Simulation summary

compound & system & theory & remark & result \\
\hline
amorphous InGaZnO$_{4}$ cooled from the melt at 270 K/ps & O atom (bonded to 1 Ga and 2 Zn; 3.60 Å from the defect) at an O vacancy (charge +2; the missing O was bonded to 1 In, 1 Ga and 2 Zn; nearest metals Ga at 2.2 Å, In at 2.4 Å, Zn at 2.7 Å, Zn at 2.9 Å and Ga at 3.3 Å) & LAK on r2SCAN geometries & such values missed their lab check; a learned potential made the glass & C_Q (e²qQ/h) of ¹⁷O 4.73 MHz \\
In$_{2}$O$_{3}$ in the amorphous state & O atom (bonded to 4 In; 3.93 Å from the defect) at an O vacancy holding two H (charge +2; as one H on metal and a hydroxyl; the missing O was bonded to 4 In; nearest metals In at 2.1 Å, In at 2.5 Å, In at 2.8 Å, In at 2.9 Å and In at 3.5 Å) & DFT-r2SCAN & such values missed their lab check; a learned potential made the glass & C_Q (e²qQ/h) of ¹⁷O -2.70 MHz; asymmetry parameter of the nuclear quadrupole interaction 0.88 \\
a-In–Ga–Zn–O with cation ratio In:Ga:Zn = 3:1:1 & O atom (bonded to 2 In and 1 Ga; 3.20 Å from the defect) at an O vacancy (charge 0; the missing O was bonded to 2 In and 1 Zn; nearest metals In at 2.0 Å, Zn at 2.1 Å, In at 2.6 Å, In at 2.7 Å and Ga at 3.4 Å) & HSE06 on r2SCAN geometries & such values missed their lab check; a learned potential made the glass; it may ionize in a larger cell & C_Q (e²qQ/h) of ¹⁷O 5.14 MHz \\
a-In–Ga–Zn–O with cation ratio In:Ga:Zn = 1:3:6 & O atom (bonded to 1 In, 1 Ga and 1 Zn; 3.23 Å from the defect) at an O vacancy (charge +2; the missing O was bonded to 4 Zn; nearest metals Zn at 2.2 Å, Zn at 2.3 Å, Zn at 2.5 Å, Zn at 2.6 Å and Zn at 2.7 Å) & HSE06 on r2SCAN geometries & such values missed their lab check; a learned potential made the glass & C_Q (e²qQ/h) of ¹⁷O 4.45 MHz \\
amorphous In-Ga-Zn oxide (In:Ga:Zn = 1:1:4) & O atom (bonded to 4 Zn; 3.56 Å from the defect) at an O vacancy holding one H (charge +1; as H on metal; the missing O was bonded to 4 Zn; nearest metals Zn at 2.1 Å, Zn at 2.3 Å, Zn at 2.4 Å, Zn at 2.6 Å and Zn at 3.3 Å) & HSE06 on r2SCAN geometries & such values missed their lab check; a learned potential made the glass; includes a lasting rearrangement of the glass & C_Q (e²qQ/h) of ¹⁷O -2.19 MHz \\
a-In–Ga–Zn–O with cation ratio In:Ga:Zn = 2:1:2 & O atom (bonded to 1 In and 3 Ga at 1.86 to 2.24 Å), defect-free, quenched sample 2 & DFT-r2SCAN & such values missed their lab check; a learned potential made the glass & C_Q (e²qQ/h) of ¹⁷O -2.01 MHz; asymmetry parameter of the nuclear quadrupole interaction 0.43 \\
a-In–Ga–Zn–O with cation ratio In:Ga:Zn = 1:3:2 & O atom (bonded to 2 Ga and 1 Zn; 3.42 Å from the defect) at interstitial H (charge -1; as a hydroxyl; nearest metals Zn at 2.4 Å, In at 2.7 Å, Ga at 2.7 Å, Zn at 2.7 Å and In at 2.8 Å) & HSE06 on r2SCAN geometries & such values missed their lab check; a learned potential made the glass; metals trap two of the electrons, and in HSE06 such forms are almost never as stable as charge +1; includes a lasting rearrangement of the glass & C_Q (e²qQ/h) of ¹⁷O -5.61 MHz \\
amorphous In-Ga-Zn oxide (In:Ga:Zn = 2:2:1) & O atom (bonded to 4 In; 3.66 Å from the defect) at interstitial H (charge +1; as a hydroxyl; nearest metals Ga at 2.4 Å, In at 2.5 Å, Ga at 2.7 Å, Ga at 2.8 Å and In at 3.2 Å) & DFT-r2SCAN & such values missed their lab check; a learned potential made the glass; the sign means little, as η is near 1 & C_Q (e²qQ/h) of ¹⁷O -1.96 MHz; asymmetry parameter of the nuclear quadrupole interaction 0.91 \\